Calculated properties

silicon-II, uniaxial strain ∥ [110]: +4.5% / PBE / density of states within about 0.2 eV of the Fermi energy: 0.359 states/eV per atom / mean Fermi velocity ⟨vF⟩: 12.91 10⁵ m/s / E_strain: 15.68 meV per atom / longitudinal stress in uniaxial tension (+) or compression (−): 6.441 GPa